Computed values

ordered BaIn2Ga1.5Al0.5 (No. 115) by r²SCAN → quadrupole coupling size (Al) 6.99 MHz, highest NQR line (Al) 2.10 MHz
Ca2Pt2Au (Immm) by r²SCAN → plasma frequency 4.32 eV, rms Fermi velocity 6.68 ×10⁵ m/s, resistivity times mean free path 19.3 ×10⁻¹⁶ Ω m², lowest plasma frequency 3.59 eV, highest plasma frequency 5.12 eV, resistivity times mean free path along best axis 14.9 ×10⁻¹⁶ Ω m²